First-principles data

B4P3Sb (space group Amm2, No. 38), uniaxial [001] strain of -0.75%; HSE06; calculated band gap: 1.1 eV
InGa3P2As2 (space group Pm); PET-OMat-S (machine-learned potential); mean atomic volume: 24 Å³/atom
YTiB4 (space group P6/mmm, No. 191), keeping the YZrB4 lattice; PBEsol; average DOS within approximately ±0.2 eV of the Fermi level: 0.280 states/eV per atom; unscreened plasma energy averaged over polarisation directions: 5.038 eV; ωp (basal plane): 5.303 eV; Drude ħω_p (c-axis component): 4.462 eV; product of resistivity and electron mean free path, averaged over directions: 12.18 10⁻¹⁶ Ω m²; basal-plane ρλ: 11.04 10⁻¹⁶ Ω m²
magnesium tungsten oxide (MgWO4) (space group Cmcm, No. 63); PBEsol; formation energy per atom: -2.4 eV/atom [measured: MgWO4 (P2/c): formation enthalpy -345.2 kcal/mol (298 K)]
GeC (space group P-6m2), -1% biaxial strain in the (0001) plane; PBEsol; mean atomic volume: 12 Å³/atom
PtCoSi (space group F-43m, No. 216), keeping the PtPdSi lattice; HSE06; average DOS within approximately ±0.2 eV of the Fermi level: 0.405 states/eV per atom; spin polarization near the Fermi level: -17.91 %; maximum local spin moment: 1.738 μ_B
SrCu2SiSSe3 (space group P1, No. 1); r2SCAN; electron effective mass m*: 0.43 m₀
cadmium indium telluride (CdIn2Te4) (space group I4/m, No. 87); HSE06; calculated lowest direct band-gap energy E_dir: 1.322 eV [measured: CdIn2Te4 (I-4): smallest direct gap 1.25 eV (293 K, unpolarized, optical absorption)]
Pb4Cd2SnTe7 (space group R3m, No. 160); r2SCAN (remark: doubtful: the gap is so narrow that the bands may be inverted); directionally averaged hole effective mass (harmonic mean): 0.234 m₀
SrAlGaSe4 (space group Ama2, No. 40); MACE-MPA-0 (machine-learned potential); wavenumber of the lowest-lying optical phonon at the Brillouin zone centre (negative if imaginary): 41.62 cm^-1
Pd3SeS5 (space group R3, No. 146); LDA (remark: doubtful: it includes the strain energy of another functional's geometry); formation energy per atom: -0.4 eV/atom
Mg2Co3In (space group Cmmm, No. 65), keeping the Mg2Rh3In lattice; HSE06; calculated band gap: 0.0 eV
SrCaSi (space group P42/mmc); SevenNet-0 (machine-learned potential) (remark: without LO-TO splitting); highest optical phonon frequency at Γ: 205 cm^-1
In3GaSe2S2 (space group R3m, No. 160), uniaxial [11-20] strain of +3%; HSE06+D3(BJ); calculated band gap: 1.3 eV
Ta2NbC2Si (space group I4mm, No. 107); PBEsol+DMFT; maximum long-time d-shell magnetic moment in the paramagnetic phase: 0.000 μ_B; largest unscreened (instantaneous) d-shell local moment: 1.657 μ_B; quasiparticle mass enhancement 1/Z: 1.016
Mo2IrRh (space group P4/mmm, No. 123), +2.4% isotropic strain within the (001) plane; r2SCAN; mean atomic volume: 15 Å³/atom